Within HSE06, Mn₂SnF₆ [C2/m, #12] is found to have a calculated minimum direct energy gap of 4.14 eV and a calculated fundamental gap including spin–orbit effects of 4.08 eV.
AlNbO₄ [Pbcn, #60] was studied in HSE06, where its calculated minimum direct energy gap equals 4.34 eV and its calculated fundamental gap including spin–orbit effects equals 4.25 eV.
Within HSE06, Rb₂LiFeMo₃O₁₂ [Pnma, #62] is found to have a calculated minimum direct energy gap of 4.00 eV.
Within HSE06, Li₃Ce₃USe₈ [R-3m, #166] is found to have a calculated minimum direct energy gap of 2.24 eV.
Within r2SCAN, BaCuF₆ [P-1, #2] is found to have a calculated minimum direct energy gap of 0.47 eV.
Within r2SCAN+rVV10, C₉H₆Br₂Cl₂N₄O₂ [P-1, #2] is found to have a calculated minimum direct energy gap of 1.08 eV.
Within r2SCAN+rVV10, NiP2S6 [C2] is found to have a calculated minimum direct energy gap of 0.53 eV.
TlH2PO3 [Pna21] was studied in HSE06, where its calculated minimum direct energy gap equals 4.85 eV, its calculated fundamental gap including spin–orbit effects equals 4.63 eV and its calculated smallest direct gap including spin–orbit coupling (SOC) equals 4.63 eV.